Calculated properties

Compound & Case & Theory & Ru-Si distance (additional bond between the two reactants) [Å] & Ru-Si Mayer bond order (additional bond between the two reactants) & Total Hirshfeld charge on the first reactant's atoms [e] \\
\hline
pre-reactive complex for gas-phase ligand exchange between RuCl4 and SiH(CH3)3 to form RuHCl3 and SiCl(CH3)3 & singlet & ωB97X-D3(BJ) & 3.09 & 0.18 & -0.14 \\